Simulation summary

| Crystal | Space group | Case | Theory | Result |
|---|---|---|---|---|
| Li3MoS3F3 | R3 | - | LDA | hole mass (harmonic mean over directions) 0.384 m_e |
| Lu3Se2SF3 | R32 | - | r²SCAN+SOC | volume 17 Å³ per atom |
| B2 RuV | Pm-3m | (110) biaxial strain, ε = +1% | r²SCAN | density of states within about 0.2 eV of the Fermi level 1.562 states/eV per atom; mean Fermi velocity 3.095 10⁵ m/s; energy relative to the unstrained cell 3.227 meV/atom; mean in-plane stress, positive in tension 3.755 GPa |
| tetragonal CuMgAs | P4/nmm | - | PBEsol | density of states within about 0.4 eV of the Fermi level 0.085 states/eV per atom |